Computed values

formula  symmetry  theory  magnetization M [μ_B/atom]
SrRu<sub>4</sub>Rh<sub>2</sub>As<sub>4</sub>  No. 38  PBE  0.0
BaPd(OH)4  I4cm  r2SCAN+rVV10  0.0